Simulation summary

Calculations on the (0001) surface of Cu3In (space group P63/mmc) (8.6 Å film) with MS-PBEl (remark: doubtful: it includes the strain energy of another functional's geometry) yield a surface energy σ of 1.07 J/m².
Calculations on NiPdIr₄Si₄ (space group C2/m) with DFT-LDA (remark: doubtful: it includes the strain energy of another functional's geometry) yield a ΔHf of -0.55 eV per atom.